| Compound | Symmetry | Theory | Result |
|---|---|---|---|
| Te₅Se | C2, No. 5 | PBE+D3(BJ) | density 6.447 g/cm³; mean distance to the nearest neighbour 2.806 Å; lattice constant a 13.75 Å; lattice constant b 4.304 Å; lattice constant c 7.361 Å; β of the conventional cell 122.0 ° |
| YScF₆ | Fm3̄m, No. 225 | DFT-PBEsol | density 2.820 g/cm³; mean distance to the nearest neighbour 2.034 Å; lattice constant a 8.357 Å; mean distance from Sc to its 6 nearest neighbours 2.015 Å; mean distance from Y to its 6 nearest neighbours 2.164 Å |